Calculated properties

With r2SCAN+rVV10, we obtain for tetragonal KSrNb2O6 [P4/mmm] a net spin moment of 0.00 μB/atom.
Calculations on BaNb4O5F [P4/mmm] with Boltzmann equation in r2SCAN yield a Wigner coherence term as a fraction of the total lattice thermal conductivity at 300 K (r2SCAN, Boltzmann transport) of 2.30 % and a r2SCAN BTE mode-averaged phonon linewidth normalized by frequency at 300 K of 0.89 %.
With r²SCAN, we obtain for rhombohedral Sr2Ag12Al5 [R-3m] a net spin moment of 0.00 μB/atom.
With Boltzmann equation in r2SCAN, we obtain for Na2SiO3 [Cmc21] a Wigner coherence term as a fraction of the total lattice thermal conductivity at 300 K (r2SCAN, Boltzmann transport) of 7.34 %, a κph anisotropy ratio (max/min, 300 K, r2SCAN-BTE) of 1.62, a r2SCAN BTE phonon thermal conductivity κph in the direction of poorest heat conduction at 300 K of 4.62 W/(m K), a r2SCAN BTE mode-averaged phonon linewidth normalized by frequency at 300 K of 2.64 % and a direction-averaged lattice contribution to the thermal conductivity at 300 K from Boltzmann transport theory at the r2SCAN level of 5.67 W/(m K).
With Boltzmann equation in r2SCAN+rVV10, we obtain for Cu2GaAlTe4 [I-4] a Wigner coherence term as a fraction of the total lattice thermal conductivity at 300 K (r2SCAN, Boltzmann transport) of 1.00 %, a κph anisotropy ratio (max/min, 300 K, r2SCAN-BTE) of 1.02, a r2SCAN BTE phonon thermal conductivity κph in the direction of poorest heat conduction at 300 K of 12.09 W/(m K), a r2SCAN BTE mode-averaged phonon linewidth normalized by frequency at 300 K of 1.00 % and a direction-averaged lattice contribution to the thermal conductivity at 300 K from Boltzmann transport theory at the r2SCAN level of 12.25 W/(m K).
Calculations on orthorhombic YInO3 (yttrium indium oxide) [Ibca] with r²SCAN yield a formation energy per atom of -2.82 eV/atom.
Calculations on monoclinic LiCrP2O7 (lithium chromium pyrophosphate) [P2_1] with r2SCAN+U yield a modulus of rigidity of 55 GPa and an E-modulus of 133 GPa.
Calculations on Bi4MnFe3O12 [P1] with r2SCAN+U yield a calculated band gap of 1.45 eV.
Calculations on monoclinic Ca2NdTaO6 (010) [Pc] with r²SCAN yield a surface energy γ of 1.16 J m-2.
With r2SCANh, we obtain for orthorhombic CaTeO4 (calcium tellurate) [Pbcn] a calculated band gap of 4.25 eV.
With r²SCAN, we obtain for MnFeGa2 [P4/mmm] a V/N of 13.4 Å³ per atom.
Calculations on monoclinic Ca5Cu2 (100) [C2/c] with r²SCAN yield a surface energy γ of 0.59 J m-2.